Compound & Symmetry & Functional & Atomic volume [Å³ per atom] \\
\hline
Zr2SrBaO6 & Pm & GGA-PBE & 15 \\